Computed values

Q: What does DFT-r2SCAN give for Li<sub>3</sub>Cu(C<sub>6</sub>H<sub>4</sub>O<sub>3</sub>N)<sub>4</sub>·4H<sub>2</sub>O [P1]?
A: The r2SCAN electronic dielectric constant is 2.99.

Task: estimate the DFT-r2SCAN result for Y<sub>7</sub>Bi<sub>3</sub>O<sub>10</sub>Cl<sub>10</sub> [Pm].
Answer: r2SCAN electronic dielectric constant 4.21

Task: estimate the DFT-r2SCAN result for SrGa<sub>2</sub>(SeO<sub>3</sub>)<sub>4</sub> [P-1].
Answer: r2SCAN electronic dielectric constant 3.42

Task: estimate the DFT-r2SCAN result for Mg<sub>2</sub>ZnS<sub>3</sub> [Cc].
Answer: r2SCAN electronic dielectric constant 4.24